Simulation summary

Within PBEsol, Pt₃Co₄Ni (#6) is found to have a ΔEf of -0.04 eV/atom.
Within LDA, CdSn₂ZnO₄ (#65) is found to have a ΔEf of -1.32 eV/atom.
Within r2SCAN, SrCuNi2F8 (Cmmm) is found to have a ΔEf of -2.56 eV/atom.
Mg₆Rh₈ZnCd (#65) was studied in r2SCAN, where its ΔEf equals -0.43 eV/atom.